Computed values

formula  symmetry  case  method  remark  result
I loss from cyclo[CH(SiI2)CHCHCHCH]* to the surface, giving cyclo[CH(SiI)CHCHCHCH]* + I*, on Ni/Si-terminated NiSi(111)  -  -  rev-vdW-DF2  not checked against measurements  reaction energy E_rxn, non-interacting separate adsorbates -0.33 eV
interstitial O at the asymmetric 52.2° grain boundary (3 -4 0)/(2 -11 10) (Σ75) in bcc Mo  -  site ranked 42 of 142 from the most stable by a learned potential, 0.67 solute atoms per nm²  PBEsol + Landauer transport  the same calculation in r2SCAN missed its lab check on pure metals' clean boundaries  solute-induced increase in specific grain boundary resistance 0.040 fΩ m²; area-specific resistance 0.946 fΩ m²; mean electron reflectance with the (3 -4 0) grain as the incident side 53.8 %; mean electron reflectance with the (2 -11 10) grain as the incident side 53.1 %; G/A (Landauer) 0.5656 ×10¹⁵ S/m²
Lu-substituted m-phase ZrO2 (P21/c) with a Lu cation fraction of 6.25% and a compensating O-vacancy fraction of 1.56%  -  clamped to the polar phase's (111) plane at +2% biaxial strain, in its own lowest orientation, one quasi-random Zr30Lu2O63 cell  HSE06 on r2SCAN+rVV10 geometries  not checked against measurements  calculated bandgap energy (counting any defect levels) 5.06 eV
BCl3/Si(100)-(2×1) with OH and H on opposite ends of each dimer and every OH on the same side of the row  -  coverage 0.85 per nm², reacted: split into BOHCl2 (with OH from the surface, unbound) and Cl (on Si), 1 B-Cl bond opened  rev-vdW-DF2//r2SCAN+rVV10  not checked against measurements; other products may be lower  reactive adsorption energy from the gas (negative if exothermic) -1.27 eV
amorphous Si3N4, surface groups: 4.3 NH2/nm² + 4.3 NH/nm²  -  HfCl4 adsorbed on a full inhibitor layer of butanal (bound by butanal → C4H8O*; 0.9 per nm²), 1.16 nm² cell, gas at 10 Pa  transition-state theory on ωB97M-V//r2SCAN+rVV10  not checked against measurements; one patch of a glass that a learned potential made; the slab has a lower form; with estimated vibrations  log10(equilibrium coverage) of the molecularly adsorbed species at 250 °C, as a fraction of sites and with reactions neglected 0.0
amorphous SiO2 of ordinary density, built by bond switching  -  -  r2SCAN+rVV10  the glass is a bond-switching model  mass density 2.27 g/cc
InGaZnO4 (amorphous, initially clean) + 3.4 H(ads) per nm²  -  1.16 nm² cell  r2SCAN+rVV10  a rebuilt layer, which a real surface needn't reach; one patch of a glass that a learned potential made  vacuum level shift relative to the unmodified surface, referenced to the electrostatic potential deep in the slab -0.79 eV
CuAl2  I4/mcm  platinum-on-aluminum substitution  PBEsol on r2SCAN geometries  not checked against measurements  dissolution energy of Pt with elemental bulk Pt and Al as reference states -0.74 eV